Simulation summary

| crystal | space group | case | method | workfunction [eV] |
|---|---|---|---|---|
| Co4Ni5 | I4/mmm | (100) surface, 7.4 Å film | hybrid DFT (HSE06) | 4.36 |